Computed values

formula; space group; case; functional; remark; isotropic part of the ²⁵Mg hyperfine tensor [MHz]; axial component b of the ²⁵Mg hyperfine tensor (A∥ = A_iso + 2b) [MHz]
α-quartz SiO2; P3221; Mg on Si's site next to a vacancy of O, charge -1, spin 1/2, about C1 symmetry, nucleus: Mg with 3 O at 1.82 to 1.85 Å, part of the defect, 3.22 Å from the atom with the most spin; DD-PBE0 on HSE06 geometries; the isotropic part lacks core polarization; -2.61; -0.80